DFT results

formula & symmetry & case & method & result & observed \\
\hline
SrTa2O6 & C2/m & on the lattice of CaTa2O6 & HISS & theoretical smallest direct gap 6.581 eV & unstrained SrTa2O6 (orthorhombic, Pnma): band gap 4.4 eV \\
CaBi$_2$O$_4$ & R$\bar{3}$m & - & r2SCAN+rVV10 & hole effective mass (harmonic mean over directions) 2.410 mₑ & - \\